| formula | space group | case | method | remark | computed bandgap energy [eV] |
|---|---|---|---|---|---|
| MgSnSb2 | I-42d | (110) surface, 9.2 Å film | PBEsol | - | 0.39 |
| (1 1 0) Heusler MnCu2In surface | - | 6.5 Å slab | r2SCAN | - | 0.00 |
| (1 1 0) orthorhombic BaSr2Pd2 surface | Cmc21, no. 36 | 13.2 Å slab | PBEsol | - | 0.00 |
| YbCr2Si2 | I4/mmm | (100) surface, 7.4 Å film | LDA | doubtful; 4f levels left out | 0.00 |
| (1 0 0) orthorhombic HfNb2B4 surface | Immm, no. 71 | 7.9 Å slab | r2SCAN | - | 0.00 |
| NaIBr2 | P63/mmc | (11-20) surface, 6.9 Å film | HSE06 | - | 2.62 |
| Fe12Co3Ni | Pm-3m | - | HSE06 | - | 0.00 |
| tetragonal Ta5Ti6NbAl12 | I4/mmm, no. 139 | - | BEEF-vdW | - | 0.00 |